DFT results

* Ti2As(001) slab in #139, 7.0 Å slab: GGA-PBEsol density of states within about 0.2 eV of the Fermi level 1.291 states/eV per atom
* HfFeMnSi2(100) slab in #119, 3.7 Å slab: GGA-PBEsol calculated band gap 0.00 eV
* AlIn2ScN4 in #38, neutral In monovacancy (V_{In}), 32-atom cell, chemical potentials of the pure elements: GGA-PBEsol formation energy 6.38 eV
* BiRaO2I in #63: r²SCAN (remark: without LO-TO splitting) highest zone-center phonon 528 cm⁻¹
* ordered Zr0.5Ti0.5Pd(110) slab in #123, 13.0 Å slab: HSEsol (remark: doubtful: it includes the strain energy of another functional's geometry) surface energy 1.75 J/m²
* α-sodium cobalt oxide(11-20) slab, 5.8 Å slab: GGA-PBEsol (remark: doubtful) work function 3.41 eV
* Al2MnV in #123, Re-on-Mn substitution (Re_{Mn}), 1 out of 8: MACE-MPA-0 (machine-learned potential) substitution energy 0.35 eV
* CrNaCs2F6(110) slab in #225, 12.2 Å slab: r²SCAN+rVV10 surface energy 0.55 J/m²
* TaCr2 in Fd-3m, Co substituting for Ta, 1 in 8: r²SCAN density of states within about 0.4 eV of the Fermi level 0.857 states/eV per atom, spin polarisation near the Fermi level -9.82 %, net spin moment of the cell 2.934 μB, largest spin moment on one atom 1.946 μB
* Pt2Sc3, (10-10)-oriented film, t ≈ 12 Å, outermost Pt atoms replaced with Ni: vdW-DF3-opt2 work function 3.78 eV
* Nb5S4 in I4/m, (101) surface, 9.3 Å film: r²SCAN density of states within about 0.2 eV of the Fermi level 0.588 states/eV per atom
* ZrSrSbAsO8 in #8: r²SCAN electron effective mass 0.64 electron masses